DFT results

## orthorhombic Ti2S3Te [Pmn21]
rVV10 results
lowest optical phonon frequency at Γ (imaginary shown as negative): 14.22 1/cm

## orthorhombic As2S3 (arsenic trisulfide) [Pnma]
rev-vdW-DF2 results
remark: doubtful: it includes the strain energy of another functional's geometry
E_f: -0.21 eV atom⁻¹
measured: As2S3 (orpiment, P21/c): formation enthalpy -22.156 kcal/mol (298 K)

## Mg2Si [Fm-3m], +1% biaxial strain in the (001) plane
LC-ωPBE results
calculated Eg: 4.24 eV
measured: unstrained Mg2Si (Fm-3m): band gap 0.78 eV (0 K)

## orthorhombic CoGe2 (cobalt digermanide) [Pnnm], using the IrGe2 cell parameters
HSE12s results
remark: doubtful
electron spin polarization in an energy window around EF: 99.68 %

## cubic CaPbF6 (calcium hexafluoroplumbate) [Fm-3m], under 8 GPa
BLYP results
mean atomic volume: 18.8 A^3/atom

## SrBi2TiO6 [R3], at 4 GPa
r²SCAN results
remark: without LO-TO splitting
highest phonon wavenumber at q = 0 (without LO–TO splitting): 654 1/cm

## Sc2Ga [I4/mmm]
GGA-PBEsol results
bulk resistivity at room temperature: 48.5 micro-ohm cm

## monoclinic InGa4 [C2/m]
GGA-PBEsol results
lowest optical phonon frequency at Γ (imaginary shown as negative): 52.66 1/cm
electron-phonon coupling strength λ: 1.141
electronic mean free path ℓ at 300 K: 5.107 nm

## trigonal Ga2InPAs2 [P3m1]
r²SCAN results
lowest optical phonon frequency at Γ (imaginary shown as negative): 47.43 1/cm
directionally averaged lattice thermal conductivity κL at 300 K: 18.97 W/(m·K)
κL perpendicular to c at 300 K: 20.65 W/(m·K)
κL,c(300 K): 15.59 W/(m·K)
average lattice thermal conductivity of the isotopically pure crystal at 300 K: 19.18 W/(m·K)

## orthorhombic SnAs3 [Pmm2]
PET-MAD-S 1.6 (machine-learned potential) results
mean atomic volume: 23.2 A^3/atom

## trigonal AlYPAs [P3m1]
GGA-PBEsol results
hole conductivity effective mass (directional harmonic mean): 1.398 m_e

## orthorhombic CuLaS2 [Pmma]
MACE-MPA-0 (machine-learned potential) results
E_f: -1.33 eV atom⁻¹

## tetragonal GaCoMn [I4mm]
PET-OMat-S (machine-learned potential) results
C44: 83.04 GPa
ν (Hill average): 0.326

## Mg6SiSn [Amm2]
r²SCAN+SOC results
DOS near EF (about ±0.2 eV): 0.346 states/eV per atom

## rhombohedral KAcSe2 [R-3m], -2% (0001) biaxial strain
GGA-PBEsol results
lowest optical phonon frequency at Γ (imaginary shown as negative): 86.96 1/cm
mean electronic dielectric constant ε∞: 5.156
long-wavelength refractive index n∞ averaged over polarisation directions: 2.271
double refraction (ne − no): -0.284

## orthorhombic CsPbCl3 (cesium lead chloride) [Cmcm]
r²SCAN results
maximum zone-centre vibrational frequency of the computational cell: 228.1 1/cm